## clean AlN(10-10), C atom (bonded to H and 2 C; one of 5 alike) of intact adsorbed aniline, surface coverage 1.08 nm⁻²
PBEsol ΔSCF on r2SCAN+rVV10 geometries results
remark: its lab check passed, but had no case like this
C 1s core-level binding energy (CLBE, from the surface's pre-adsorption vacuum level, aligned to one measured peak): 290.33 eV

## N on O's site near the interface of amorphous HfO2 on amorphous InGaZn4O7, 6.7 Å into the amorphous InGaZn4O7 from interface 1
hybrid DFT (HSE06) results
remark: one site in one model; shallow levels aren't counted; includes a wider rearrangement of the stack
stable charge state q at E_F = E_V (amorphous InGaZn4O7): 3 e
stable charge state at the CBM of amorphous InGaZn4O7: -1 e

## the reaction AlFI2* → AlI2* + F* on Al/Rh-terminated RhAl(110)
harmonic transition-state theory on r2SCAN+rVV10//rev-vdW-DF2 results
remark: the same calculation in rev-vdW-DF2 missed its lab check on barriers; only an estimate, as no saddle converged
reactive sticking coefficient at 300 °C (log10): 0.0

## an O vacancy with added 2 F near the interface of amorphous HfO2 on amorphous InGa3Zn2O8, 0.7 Å into the amorphous InGa3Zn2O8 from interface 1
HISS results
remark: one site in one model; a nearby site is lower; a lower state of another sort isn't counted; a lower structure may be missing; not checked against measurements
passivation reaction energy referenced to F2 molecules, with the Fermi level at mid-gap of amorphous InGa3Zn2O8 (negative = exothermic): -4.53 eV
ΔE for passivation by 2 HF with H2 released, negative if exothermic, E_F at mid-gap of a-InGa3Zn2O8: 1.55 eV